A neutral Mo vacancy in MoCr4Ir (F-43m) (24-atom cell) was studied in HLE17, where its near-Fermi-level density of states (DOS, window half-width ≈ 0.4 eV) equals 1.182 states/eV per atom.